Computed values

[a mean-field microkinetic model on RPBE//rev-vdW-DF2 (worse than guessing on published processes)] thermal ALD of Rh on Rh(111) from [RhCl(CO)2]2, then HI, then H2, doses: 10 Pa for 2 s then 100 Pa for 10 s then 100 Pa for 10 s, with 5 s purges (remark: this model missed its lab check; the model has no sink for the precursor's carbon, so any that stays limits growth; unlimited, CVD-like growth from an endless supply of gas): net Rh GPC at 200 °C = 14 atoms/nm², net Rh GPC at 300 °C = 540 atoms/nm²